With r2SCAN, we obtain for a H–F defect pair (H<sub>i</sub>–F<sub>O</sub>) in monoclinic HfO<sub>2</sub> (P2<sub>1</sub>/c) (charge -2, at a 4-fold site of O, C1 symmetry, atom: the defect's F, with 3 Hf, 1 H and 5 O as neighbours) a largest eigenvalue of the on-site force-constant matrix (all other atoms held fixed) of 16.6 eV/Å², an on-site force constant along the intermediate principal axis (all other atoms fixed) of 8.62 eV/Å² and a self-force constant along the softest principal axis with the rest of the lattice frozen of 5.11 eV/Å².